Computed values

- melt-quenched amorphous InGaZnO₄ (quench rate 3 K/ps), In atom (bonded to 6 O; 3.48 Å from the defect) at an O vacancy holding one H (charge -1; as H on metal; the missing O was bonded to 2 In and 1 Zn; nearest metals In at 1.8 Å, In at 1.8 Å, Zn at 2.0 Å, Ga at 3.0 Å and Ga at 3.4 Å): LAK on r2SCAN geometries (remark: such values missed their lab check, which had only other elements; a learned potential made the glass; metals trap two of the electrons, and in HSE06 such forms are almost never as stable as charge +1) quadrupole coupling constant C_Q of ¹¹⁵In -140 MHz